First-principles data

Nb2Cr3Fe (R-3m), Ti substituting for Nb, 1 in 8 by TM -> mean density of states in a window of roughly ±0.4 eV centred on EF 1.074 states/eV per atom, electron spin polarization in an energy window around EF 18.43 %, total spin magnetic moment of the cell 9.994 Bohr magnetons, max. atomic spin moment ms 1.841 Bohr magnetons
Ta2PdS6 (C2/m) by LDA -> mean density of states in a window of roughly ±0.4 eV centred on EF 0.139 states/eV per atom
WC-type RuB, Mo substituting for Ru (Mo_{Ru}), 1 of 18 replaced by SG4 -> mean density of states in a window of roughly ±0.4 eV centred on EF 0.344 states/eV per atom
Sr2MgGa3Al4 (C222), Ca substituting for Sr, 1 in 6 by BEEF-vdW -> mean density of states in a window of roughly ±0.4 eV centred on EF 0.284 states/eV per atom
MnNi5Se8 (I-4m2), Fe substituting for Ni (6-fold site), 1 in 10 by BEEF-vdW -> mean density of states in a window of roughly ±0.4 eV centred on EF 0.644 states/eV per atom
Hf3Mo2Pd (Cmmm) by r2SCAN -> mean density of states in a window of roughly ±0.4 eV centred on EF 0.949 states/eV per atom
Hf₂ZrTi₅N₈ (hafnium zirconium titanium nitride) (R3m), C substituting for N (C_{N}) (site 2 of 8), 12.5% C doping by r²SCAN+SOC -> mean density of states in a window of roughly ±0.4 eV centred on EF 0.361 states/eV per atom
UPS (P4/nmm) by r2SCAN -> mean density of states in a window of roughly ±0.4 eV centred on EF 0.831 states/eV per atom, electron spin polarization in an energy window around EF 79.82 %, max. atomic spin moment ms 2.417 Bohr magnetons; vs measured: ordered moment 1.6 μB (ZrSiS type, for U)
Mg3FeAl9Si5 (P-62m) by AM05 -> mean density of states in a window of roughly ±0.4 eV centred on EF 0.253 states/eV per atom
Y₂ScZr₃N₆ (yttrium scandium zirconium nitride) (C2/m) by BEEF-vdW -> mean density of states in a window of roughly ±0.4 eV centred on EF 0.260 states/eV per atom
Ru₃Co₃Ge₂Si (P-62m) by r2SCAN -> mean density of states in a window of roughly ±0.4 eV centred on EF 0.690 states/eV per atom, electron spin polarization in an energy window around EF -50.15 %, max. atomic spin moment ms 1.862 Bohr magnetons
Mg2ScPd3 (P4/mmm), neutral Pd vacancy (next to 4 Mg, 6 Pd and 4 Sc), 24-atom cell by MS-B86bl -> mean density of states in a window of roughly ±0.4 eV centred on EF 0.461 states/eV per atom